Calculated properties

With PBEsol, we obtain for Cd5 Se1 Te4 in I$\bar{4}$m2 (remark: without LO-TO splitting) an ω$_{max}$(Γ) of 171 cm^-1. Calculations on a neutral O interstitial in Cd6SnO8 in Fm-3m (30-atom cell, from the pure elements) with HSE06 (remark: doubtful: it includes the strain energy of another functional's geometry) yield an E$_{form}$ of 1.73 eV. Calculations on Al3 As2 Ga2 N3 in C2 with PBEsol (remark: doubtful) yield a mean clamped-ion dielectric constant of 8.883 and a zero-frequency electronic refractive index (directional average) of 2.980. Calculations on the Fe1 Mn4 Ta5 (110) surface in P4/mmm (6.4 Å thick film) with HISS yield a theoretical E$_{gap}$ of 0.00 eV. Calculations on a $\mathrm{As_{Te}}$ center (next to 4 Cd) in Cd3 Hg1 Te4 in Amm2 (on 1 of 16 sublattice sites) with PBEsol (remark: doubtful) yield a substitution energy of 1.28 eV. Calculations on the Co3 Fe2 (0001) surface in R$\bar{3}$m (12.1 Å thick film) with PBEsol (remark: doubtful) yield a magneto-crystalline anisotropy energy per atom (positive values indicate an easy axis) of 0.008 meV per atom and a magnetocrystalline anisotropy energy per unit film area (positive for an easy axis) of 0.151 mJ/m². Calculations on the Al1 O4 W1 (010) surface in P2$_1$/c (6.8 Å thick film) with PBEsol yield a DOS near E$_F$ (about ±0.2 eV) of 0.408 states/eV per atom. With vdW-DF3-opt1, we obtain for the Ag1 La1 Ni1 Si2 (100) surface in P4/nmm (8.3 Å thick film) (remark: doubtful: it includes the strain energy of another functional's geometry) a surface energy γ of 1.61 J m⁻². With r²SCAN+SOC, we obtain for the Al2 In1 P2 Sb1 (11$\bar{2}$0) surface in P3m1 (6.1 Å thick film) a theoretical lowest direct bandgap of 0.442 eV. Calculations on Pb3 Sn1 in I$\bar{4}$2d with HSE06 (remark: doubtful: the k-mesh, or the interpolation on it, may be too coarse) yield a DOS near E$_F$ (about ±0.4 eV) of 0.507 states/eV per atom. With SevenNet-l3i5 (machine-learned potential), we obtain for Cd2 Se1 Te1 in Pmc2$_1$ a volume of 33.1 Å³/atom. Calculations on a $\mathrm{Au_{Ni}}$ center (next to 4 Mo and 8 Pt) in Mo1 Ni3 Pt4 in C2/m (on 1 of 12 sublattice sites) with PBEsol (remark: doubtful: it relaxed to a cell whose proportions differ from the given one's by over 8%) yield a substitution energy of 1.19 eV.